Calculated properties

compound, space group, case, method, result
orthorhombic Si₄TaTi₂Zr, "Cmmm, No. 65", "+1% strain along the [100] axis, no transverse cell relaxation", DFT (PBEsol), "density of states within about 0.2 eV of the Fermi energy 0.580 states/eV per atom; strain-induced change in total energy 1.038 meV per atom; uniaxial stress (+ tensile, − compressive) 2.376 GPa"
orthorhombic CSn₇, "Amm2, No. 38", -, PBE+SOC, density of states within about 0.2 eV of the Fermi energy 0.275 states/eV per atom
cubic Mg₄NaSc, "F-43m, No. 216", -, DFT (PBEsol), density of states within about 0.2 eV of the Fermi energy 0.869 states/eV per atom
PbGe, I-4m2, -, DFT (PBEsol), density of states within about 0.2 eV of the Fermi energy 0.502 states/eV per atom; mean carrier speed at the Fermi energy 11.80 10⁵ m/s